DFT results

compound; space group; case; method; WF [eV]
L10 FePt; P4/mmm; (102) surface; r²SCAN; 4.22
MnRh₄Ge₂ (manganese rhodium germanide); R3̄m; (0001) facet; r²SCAN; 4.24
Au₅Tl intermetallic; P6/mmm; (112̄1) facet; r²SCAN; 4.49
Pt₂HfSi (platinum hafnium silicide); Cmcm; (132) facet; r²SCAN; 4.27
Ru₂O₅ (ruthenium oxide); C2/c; (111̄) facet; r²SCAN; 6.64
ErCoB (erbium cobalt boride); Pnma; (103) facet, NM calculation; r²SCAN; 3.56
Ni₇AlAs₂ (nickel aluminum arsenide); I4/mmm; (103) facet, NM calculation; r²SCAN; 4.53
(331)-oriented alpha-Rh₂As surface; -; -; r²SCAN; 4.68
LiPtZn₃ intermetallic; P2₁3; (201) facet; r²SCAN; 3.66
beta-WB; Cmcm; (111) surface; r²SCAN; 4.78
RbCu4S3; P4/mmm; (102) surface; r²SCAN; 4.41
Fe5SiB2; I4/mcm; (001) surface; r²SCAN; 4.69